Computed values

Compound; Symmetry; Case; Theory; Result
Pd4Pt5Bi; #139; (118) surface plane; r²SCAN+rVV10; surface energy γ 1.8 J m⁻²
KAuTe; #194; (11-20) surface plane; r2SCAN; surface energy γ 0.3 J m⁻²
CeYN2; #166; -; PBEsol; calculated band gap 0.0 eV
CrTiO3; P-1; -; r²SCAN+U; E_form -2.7 eV atom⁻¹